Calculated properties

| Formula | Space group | Method | Result | experiment |
|---|---|---|---|---|
| ZrSe<sub>2</sub>S | No. 62 | HSE06 hybrid DFT | calculated electronic band gap 1.45 eV | - |
| PN<sub>2</sub> | No. 205 | DFT (PBE) | G 106.5 GPa; Young's modulus 265 GPa | - |
| Ni<sub>6</sub>P | No. 59 | DFT (PBE) | atomic volume 11.2 A^3/atom | - |
| Cs<sub>2</sub>Pd<sub>3</sub>Pb<sub>4</sub> | No. 166 | r2SCAN meta-GGA | net spin moment 0.00 μB per atom | - |
| CuMnRhO<sub>4</sub> | No. 74 | r2SCAN meta-GGA | net spin moment 0.43 μB per atom | CuMnRhO4 (spinel, Fd-3m): saturation moment per atom = 0.336 μB (4.2 K) |
| K<sub>2</sub>CuAuBr<sub>6</sub> | No. 14 | r2SCAN+rVV10 | atomic volume 29.2 A^3/atom | - |
| TmAsS | No. 62 | r2SCAN meta-GGA | ΔH<sub>f</sub> -1.76 eV per atom | - |
| Rh<sub>5</sub>B<sub>4</sub> | No. 194 | r2SCAN meta-GGA | ΔH<sub>f</sub> -0.41 eV per atom | - |
| Cs2LiAlF6 | P4/mmm | r2SCAN meta-GGA | ΔH<sub>f</sub> -3.38 eV per atom | - |
| strontium manganese trioxide | No. 20 | DFT (PBEsol) | net spin moment 0.00 μB per atom | - |
| K2PtSiS4 | I4/mcm | r2SCAN meta-GGA | crystallographic density D<sub>x</sub> 3.85 g cm⁻³; signed distance to the hull of all other phases (positive above) 31 meV/atom; atomization energy per atom 4.07 eV per atom | - |
| Sr<sub>5</sub>Cr<sub>4</sub>O<sub>9</sub> | No. 119 | r2SCAN meta-GGA | ΔH<sub>f</sub> -2.53 eV per atom | - |